DFT results

Task: estimate the r2SCAN + T-matrix and Boltzmann transport result for an iron interstitial defect (Fe_i) in cubic AlAs (neutral, 2 unpaired electrons, 1e20 defects/cm³) (remark: this method missed its lab check; leaves out scattering by the defect's spin or reorientation).
Answer: defect contribution to the mean phonon scattering rate at 0.5 THz 0.013 ns⁻¹, defect contribution to the mean phonon scattering rate at 1 THz 0.25 ns⁻¹, defect contribution to the mean phonon scattering rate at 1.5 THz 1.7 ns⁻¹, defect contribution to the mean phonon scattering rate at 2 THz 8.3 ns⁻¹, defect contribution to the mean phonon scattering rate at 3 THz 34 ns⁻¹ and defect contribution to the mean phonon scattering rate at 4 THz 47 ns⁻¹

Q: What does HSE06 (partly with r2SCAN force constants) + T-matrix and Boltzmann transport give for selenium substituting for oxygen (Se_O) in corundum (Al2O3) (neutral, 1e20 defects/cm³) (remark: the same calculation in r2SCAN missed its lab check)?
A: The defect contribution to the mean phonon scattering rate at 2 THz is 1.4 ns⁻¹, the defect contribution to the mean phonon scattering rate at 3 THz is 12 ns⁻¹, the defect contribution to the mean phonon scattering rate at 4 THz is 180 ns⁻¹, the defect contribution to the mean phonon scattering rate at 6 THz is 250 ns⁻¹, the defect contribution to the mean phonon scattering rate at 8 THz is 180 ns⁻¹ and the defect contribution to the mean phonon scattering rate at 12 THz is 210 ns⁻¹.

Q: What does r2SCAN + T-matrix and Boltzmann transport give for a copper interstitial defect (Cu_i) in cubic GaAs (charge +1, no free-carrier scattering, 1e20 defects/cm³) (remark: this method missed its lab check on dopants that give free carriers; the defect's scattering is probably a little low; rough, as an atom is too loosely held to be harmonic)?
A: The defect contribution to the mean phonon scattering rate at 0.5 THz is 0.019 ns⁻¹, the defect contribution to the mean phonon scattering rate at 1 THz is 18 ns⁻¹, the defect contribution to the mean phonon scattering rate at 1.5 THz is 5.3 ns⁻¹, the defect contribution to the mean phonon scattering rate at 2 THz is 40 ns⁻¹, the defect contribution to the mean phonon scattering rate at 3 THz is 45 ns⁻¹ and the defect contribution to the mean phonon scattering rate at 4 THz is 31 ns⁻¹.

Q: What does r2SCAN + T-matrix and Boltzmann transport give for a substitutional zinc dopant (Zn_C) in C [Fd-3m, no. 227] (charge +1, 3 unpaired electrons, no free-carrier scattering, 1e20 defects/cm³) (remark: this method missed its lab check on dopants that give free carriers; leaves out scattering by the defect's spin or reorientation)?
A: The defect contribution to the mean phonon scattering rate at 4 THz is 2.2 ns⁻¹, the defect contribution to the mean phonon scattering rate at 6 THz is 95 ns⁻¹, the defect contribution to the mean phonon scattering rate at 8 THz is 250 ns⁻¹, the defect contribution to the mean phonon scattering rate at 12 THz is 52 ns⁻¹, the defect contribution to the mean phonon scattering rate at 16 THz is 92 ns⁻¹ and the defect contribution to the mean phonon scattering rate at 24 THz is 100 ns⁻¹.

Q: What does HSE06 (partly with r2SCAN force constants) + T-matrix and Boltzmann transport give for yttrium substituting for gallium (Y_Ga) in beta-Ga2O3 [C2/m, no. 12] (octahedral Ga site, neutral, 1e20 defects/cm³) (remark: the same calculation in r2SCAN missed its lab check)?
A: The defect contribution to the mean phonon scattering rate at 1.5 THz is 1.6 ns⁻¹, the defect contribution to the mean phonon scattering rate at 2 THz is 9.6 ns⁻¹, the defect contribution to the mean phonon scattering rate at 3 THz is 67 ns⁻¹, the defect contribution to the mean phonon scattering rate at 4 THz is 70 ns⁻¹ and the defect contribution to the mean phonon scattering rate at 6 THz is 46 ns⁻¹.

Q: What does PBEsol (partly with r2SCAN force constants) + T-matrix and Boltzmann transport give for B on As's site in zinc-blende InAs [F-43m] (charge -2, no free-carrier scattering, 1e20 defects/cm³) (remark: the same calculation in r2SCAN missed its lab check on dopants that give free carriers; the defect's scattering is probably a little low; the host's gap nearly or wholly closes in this functional)?
A: The defect contribution to the mean phonon scattering rate at 0.5 THz is 0.062 ns⁻¹, the defect contribution to the mean phonon scattering rate at 1 THz is 2.1 ns⁻¹, the defect contribution to the mean phonon scattering rate at 1.5 THz is 40 ns⁻¹ and the defect contribution to the mean phonon scattering rate at 2 THz is 60 ns⁻¹.

Task: estimate the PBEsol (partly with r2SCAN force constants) + T-matrix and Boltzmann transport result for interstitial Si in diamond-cubic Ge [Fd-3m] (charge +2, no free-carrier scattering, 1e20 defects/cm³) (remark: the same calculation in r2SCAN missed its lab check on dopants that give free carriers; from a small supercell, whose images affect the defect strongly; the host's gap nearly or wholly closes in this functional).
Answer: defect contribution to the mean phonon scattering rate at 0.5 THz 0.016 ns⁻¹, defect contribution to the mean phonon scattering rate at 1 THz 0.35 ns⁻¹, defect contribution to the mean phonon scattering rate at 1.5 THz 12 ns⁻¹, defect contribution to the mean phonon scattering rate at 2 THz 36 ns⁻¹, defect contribution to the mean phonon scattering rate at 3 THz 39 ns⁻¹ and defect contribution to the mean phonon scattering rate at 4 THz 130 ns⁻¹

Task: estimate the PBEsol (partly with r2SCAN force constants) + T-matrix and Boltzmann transport result for iron substituting for silicon (Fe_Si) in 3C-SiC (charge -1, 5 unpaired electrons, no free-carrier scattering, 1e20 defects/cm³) (remark: the same calculation in r2SCAN missed its lab check on dopants that give free carriers; the defect's scattering is probably a little low; leaves out scattering by the defect's spin or reorientation).
Answer: defect contribution to the mean phonon scattering rate at 2 THz 0.17 ns⁻¹, defect contribution to the mean phonon scattering rate at 3 THz 1.2 ns⁻¹, defect contribution to the mean phonon scattering rate at 4 THz 6.6 ns⁻¹, defect contribution to the mean phonon scattering rate at 6 THz 230 ns⁻¹, defect contribution to the mean phonon scattering rate at 8 THz 100 ns⁻¹ and defect contribution to the mean phonon scattering rate at 12 THz 89 ns⁻¹

Q: What does HSE06 (partly with r2SCAN force constants) + T-matrix and Boltzmann transport give for antimony substituting for gallium (Sb_Ga) in α-GaN (charge +2, no free-carrier scattering, 1e20 defects/cm³) (remark: the same calculation in r2SCAN missed its lab check on dopants that give free carriers; the defect's scattering is probably a little low)?
A: The defect contribution to the mean phonon scattering rate at 1 THz is 0.033 ns⁻¹, the defect contribution to the mean phonon scattering rate at 1.5 THz is 0.19 ns⁻¹, the defect contribution to the mean phonon scattering rate at 2 THz is 0.69 ns⁻¹, the defect contribution to the mean phonon scattering rate at 3 THz is 5.5 ns⁻¹, the defect contribution to the mean phonon scattering rate at 4 THz is 46 ns⁻¹ and the defect contribution to the mean phonon scattering rate at 6 THz is 38 ns⁻¹.

Q: What does r2SCAN + T-matrix and Boltzmann transport give for iron substituting for indium (Fe_In) in bixbyite In2O3 [Ia-3, no. 206] (S6-symmetric In site, charge +2, 3 unpaired electrons, no free-carrier scattering, 1e20 defects/cm³) (remark: this method missed its lab check on dopants that give free carriers; the defect's scattering is probably a little low; leaves out scattering by the defect's spin or reorientation; the change in the bonds probably reaches beyond the atoms calculated)?
A: The defect contribution to the mean phonon scattering rate at 0.5 THz is 0.035 ns⁻¹, the defect contribution to the mean phonon scattering rate at 1 THz is 0.50 ns⁻¹, the defect contribution to the mean phonon scattering rate at 1.5 THz is 2.3 ns⁻¹, the defect contribution to the mean phonon scattering rate at 2 THz is 6.8 ns⁻¹, the defect contribution to the mean phonon scattering rate at 3 THz is 51 ns⁻¹ and the defect contribution to the mean phonon scattering rate at 4 THz is 84 ns⁻¹.

Q: What does r2SCAN + T-matrix and Boltzmann transport give for antimony substituting for gallium (Sb_Ga) in Ga1 In1 O4 Zn1 [R3m, no. 160] (ordered model, charge +2, no free-carrier scattering, 1e20 defects/cm³) (remark: this method missed its lab check on dopants that give free carriers; the defect's scattering is probably a little low; the real, disordered material conducts heat much less well)?
A: The defect contribution to the mean phonon scattering rate at 0.5 THz is 0.012 ns⁻¹, the defect contribution to the mean phonon scattering rate at 1 THz is 0.20 ns⁻¹, the defect contribution to the mean phonon scattering rate at 1.5 THz is 1.1 ns⁻¹, the defect contribution to the mean phonon scattering rate at 2 THz is 4.0 ns⁻¹, the defect contribution to the mean phonon scattering rate at 3 THz is 39 ns⁻¹ and the defect contribution to the mean phonon scattering rate at 4 THz is 53 ns⁻¹.

Q: What does r2SCAN + T-matrix and Boltzmann transport give for magnesium substituting for aluminum (Mg_Al) in zinc-blende AlSb (charge -1, no free-carrier scattering, 1e20 defects/cm³) (remark: this method missed its lab check on dopants that give free carriers; the defect's scattering is probably a little low)?
A: The defect contribution to the mean phonon scattering rate at 0.5 THz is 0.029 ns⁻¹, the defect contribution to the mean phonon scattering rate at 1 THz is 0.68 ns⁻¹, the defect contribution to the mean phonon scattering rate at 1.5 THz is 18 ns⁻¹, the defect contribution to the mean phonon scattering rate at 2 THz is 54 ns⁻¹ and the defect contribution to the mean phonon scattering rate at 3 THz is 28 ns⁻¹.

Q: What does PBEsol (partly with r2SCAN force constants) + T-matrix and Boltzmann transport give for arsenic substituting for zinc (As_Zn) in B4 ZnO (charge +1, no free-carrier scattering, 1e20 defects/cm³) (remark: the same calculation in r2SCAN missed its lab check on dopants that give free carriers; the defect's scattering is probably a little low; rough, as an atom is too loosely held to be harmonic; rough, as it relaxed to another structure than r2SCAN's; that move may be an artifact of one k-point)?
A: The defect contribution to the mean phonon scattering rate at 1.5 THz is 84 ns⁻¹, the defect contribution to the mean phonon scattering rate at 2 THz is 48 ns⁻¹, the defect contribution to the mean phonon scattering rate at 3 THz is 55 ns⁻¹ and the defect contribution to the mean phonon scattering rate at 4 THz is 51 ns⁻¹.

Q: What does PBEsol (partly with r2SCAN force constants) + T-matrix and Boltzmann transport give for a substitutional gold dopant (Au_Si) in diamond cubic Si (charge +1, no free-carrier scattering, 1e20 defects/cm³) (remark: the same calculation in r2SCAN missed its lab check on dopants that give free carriers; rough, as its electronic state depends on the k-points; the force constants are rough; sensitive to a small gap between the defect's levels)?
A: The defect contribution to the mean phonon scattering rate at 1 THz is 410 ns⁻¹, the defect contribution to the mean phonon scattering rate at 1.5 THz is 120 ns⁻¹, the defect contribution to the mean phonon scattering rate at 2 THz is 420 ns⁻¹, the defect contribution to the mean phonon scattering rate at 3 THz is 140 ns⁻¹, the defect contribution to the mean phonon scattering rate at 4 THz is 130 ns⁻¹ and the defect contribution to the mean phonon scattering rate at 6 THz is 120 ns⁻¹.

Task: estimate the HSE06 (partly with r2SCAN force constants) + T-matrix and Boltzmann transport result for molybdenum substituting for gallium (Mo_Ga) in zinc-blende GaP (charge +1, 2 unpaired electrons, no free-carrier scattering, 1e20 defects/cm³) (remark: the same calculation in r2SCAN missed its lab check on dopants that give free carriers; the defect's scattering is probably a little low; leaves out scattering by the defect's spin or reorientation; from a small supercell, whose images affect the defect strongly).
Answer: defect contribution to the mean phonon scattering rate at 0.5 THz 0.0074 ns⁻¹, defect contribution to the mean phonon scattering rate at 1 THz 0.13 ns⁻¹, defect contribution to the mean phonon scattering rate at 1.5 THz 0.84 ns⁻¹, defect contribution to the mean phonon scattering rate at 2 THz 3.8 ns⁻¹ and defect contribution to the mean phonon scattering rate at 3 THz 45 ns⁻¹

Q: What does r2SCAN + T-matrix and Boltzmann transport give for interstitial B in zinc-blende GeSi [F-43m] (ordered model, charge +1, no free-carrier scattering, 1e20 defects/cm³) (remark: this method missed its lab check on dopants that give free carriers; the real, disordered material conducts heat much less well)?
A: The defect contribution to the mean phonon scattering rate at 0.5 THz is 0.0014 ns⁻¹, the defect contribution to the mean phonon scattering rate at 1 THz is 0.032 ns⁻¹, the defect contribution to the mean phonon scattering rate at 1.5 THz is 0.25 ns⁻¹, the defect contribution to the mean phonon scattering rate at 2 THz is 1.5 ns⁻¹, the defect contribution to the mean phonon scattering rate at 3 THz is 38 ns⁻¹ and the defect contribution to the mean phonon scattering rate at 4 THz is 87 ns⁻¹.

Q: What does PBEsol (partly with r2SCAN force constants) + T-matrix and Boltzmann transport give for B on N's site in wurtzite AlN [P63mc] (charge +4, B relaxed off the site, like an interstitial beside a vacancy, no free-carrier scattering, 1e20 defects/cm³) (remark: the same calculation in r2SCAN missed its lab check on dopants that give free carriers; the defect's scattering is probably a little low)?
A: The defect contribution to the mean phonon scattering rate at 2 THz is 2.2 ns⁻¹, the defect contribution to the mean phonon scattering rate at 3 THz is 14 ns⁻¹, the defect contribution to the mean phonon scattering rate at 4 THz is 100 ns⁻¹, the defect contribution to the mean phonon scattering rate at 6 THz is 290 ns⁻¹, the defect contribution to the mean phonon scattering rate at 8 THz is 250 ns⁻¹ and the defect contribution to the mean phonon scattering rate at 12 THz is 220 ns⁻¹.

Q: What does PBEsol (partly with r2SCAN force constants) + T-matrix and Boltzmann transport give for boron substituting for magnesium (B_Mg) in rock-salt MgO (charge +1, B relaxed off the site, no free-carrier scattering, 1e20 defects/cm³) (remark: the same calculation in r2SCAN missed its lab check on dopants that give free carriers; the defect's scattering is probably a little low)?
A: The defect contribution to the mean phonon scattering rate at 2 THz is 1.1 ns⁻¹, the defect contribution to the mean phonon scattering rate at 3 THz is 5.1 ns⁻¹, the defect contribution to the mean phonon scattering rate at 4 THz is 14 ns⁻¹, the defect contribution to the mean phonon scattering rate at 6 THz is 140 ns⁻¹, the defect contribution to the mean phonon scattering rate at 8 THz is 140 ns⁻¹ and the defect contribution to the mean phonon scattering rate at 12 THz is 220 ns⁻¹.

Q: What does r2SCAN + T-matrix and Boltzmann transport give for selenium substituting for phosphorus (Se_P) in zinc-blende InP [F-43m, no. 216] (charge +1, no free-carrier scattering, 1e20 defects/cm³) (remark: this method missed its lab check on dopants that give free carriers; the defect's scattering is probably a little low)?
A: The defect contribution to the mean phonon scattering rate at 0.5 THz is 0.015 ns⁻¹, the defect contribution to the mean phonon scattering rate at 1 THz is 0.48 ns⁻¹, the defect contribution to the mean phonon scattering rate at 1.5 THz is 12 ns⁻¹, the defect contribution to the mean phonon scattering rate at 2 THz is 25 ns⁻¹ and the defect contribution to the mean phonon scattering rate at 3 THz is 6.7 ns⁻¹.

Q: What does HSE06 (partly with r2SCAN force constants) + T-matrix and Boltzmann transport give for titanium substituting for boron (Ti_B) in cubic BN (charge +1, no free-carrier scattering, 1e20 defects/cm³) (remark: the same calculation in r2SCAN missed its lab check on dopants that give free carriers; the defect's scattering is probably a little low; from a small supercell, whose images affect the defect strongly)?
A: The defect contribution to the mean phonon scattering rate at 3 THz is 1.1 ns⁻¹, the defect contribution to the mean phonon scattering rate at 4 THz is 5.2 ns⁻¹, the defect contribution to the mean phonon scattering rate at 6 THz is 290 ns⁻¹, the defect contribution to the mean phonon scattering rate at 8 THz is 230 ns⁻¹, the defect contribution to the mean phonon scattering rate at 12 THz is 100 ns⁻¹ and the defect contribution to the mean phonon scattering rate at 16 THz is 120 ns⁻¹.

Q: What does HSE06 (partly with r2SCAN force constants) + T-matrix and Boltzmann transport give for a vacancy on P's site in zinc-blende BP [F-43m] (charge +1, no free-carrier scattering, 1e20 defects/cm³) (remark: the same calculation in r2SCAN missed its lab check on dopants that give free carriers; from a small supercell, whose images affect the defect strongly; a lower structure may have been missed; this charge state may not be the stable one)?
A: The defect contribution to the mean phonon scattering rate at 1.5 THz is 0.31 ns⁻¹, the defect contribution to the mean phonon scattering rate at 2 THz is 1.0 ns⁻¹, the defect contribution to the mean phonon scattering rate at 3 THz is 5.8 ns⁻¹, the defect contribution to the mean phonon scattering rate at 4 THz is 23 ns⁻¹, the defect contribution to the mean phonon scattering rate at 6 THz is 190 ns⁻¹ and the defect contribution to the mean phonon scattering rate at 8 THz is 180 ns⁻¹.

Task: estimate the PBEsol (partly with r2SCAN force constants) + T-matrix and Boltzmann transport result for zinc substituting for beryllium (Zn_Be) in wurtzite BeO (neutral, 1e20 defects/cm³) (remark: the same calculation in r2SCAN missed its lab check).
Answer: defect contribution to the mean phonon scattering rate at 3 THz 7.8 ns⁻¹, defect contribution to the mean phonon scattering rate at 4 THz 130 ns⁻¹, defect contribution to the mean phonon scattering rate at 6 THz 120 ns⁻¹, defect contribution to the mean phonon scattering rate at 8 THz 61 ns⁻¹, defect contribution to the mean phonon scattering rate at 12 THz 77 ns⁻¹ and defect contribution to the mean phonon scattering rate at 16 THz 90 ns⁻¹